Calculated properties

diamond cubic Si [Fd-3m], Pt on Si's site next to Te on Si's site, charge +1, spin 1/2, about Cs symmetry, nucleus: Te with 3 Si at 2.57 Å and 1 Pt at 2.59 Å, part of the defect, 2.59 Å from the atom with the most spin by PBEsol on HSE06 geometries (remark: rough, as it's sensitive to the k-mesh; the isotropic part lacks core polarization; in a test radical the isotropic part was over 25% off the all-electron value) → isotropic ¹²⁵Te hyperfine coupling a -150 MHz, axial ¹²⁵Te hyperfine coupling b (A∥ = a + 2b) 4.47 MHz